Computed values

* LaAuZn2In (space group No. 119), point defect Pb_In, 1 in 5: r2SCAN density of states within about 0.4 eV of the Fermi level 0.563 states/eV per atom
* La2O (110) surface (space group No. 123), 5.1 Å film: HISS density of states within about 0.2 eV of the Fermi level 0.608 states/eV per atom
* Y2ScAu (space group Imm2), (100) surface, 7.1 Å film: HSE06 (remark: doubtful: it includes the strain energy of another functional's geometry) surface energy 1.18 J/m²
* Pb6SnSe2Te5 (space group No. 107), point defect As_Te (site 1 of 5), 20% As: r2SCAN+rVV10 (remark: doubtful) net spin moment of the cell 0.226 μB, largest spin moment on one atom 0.140 μB
* BaSnRhGe2 (space group Fmm2): r2SCAN calculated band gap 0.00 eV
* YSc3Cu4 (space group No. 123): TM density of states within about 0.4 eV of the Fermi level 0.799 states/eV per atom
* CuGeO3 (space group P21/c), (010) surface, 10.1 Å film: HSE06 electron affinity 4.90 eV
* MgLaZnIn2 (space group No. 119): PET-OMat-S (machine-learned potential) (remark: without LO-TO splitting) highest zone-center phonon frequency 232 cm⁻¹
* ScAgP2Se6, point defect S_Se in a sheet, 1 in 18: r2SCAN ionization potential 5.96 eV
* Mg4STe3 (space group No. 31), point defect Cl_S, 1 in 4: r2SCAN lattice constant a 8.931 Å, lattice constant b 7.697 Å, lattice constant c 7.236 Å, mean distance from the doped site to its 4 nearest neighbours 2.648 Å, change in volume per atom 1.476 %
* LuPo (lutetium polonide) (space group No. 225): r2SCAN-L (remark: doubtful: it includes the strain energy of another functional's geometry) formation energy -0.72 eV per atom
* Co2ZrSi2 (space group No. 139), point defect Sc_Co, 1 in 10: TM density of states within about 0.4 eV of the Fermi level 0.549 states/eV per atom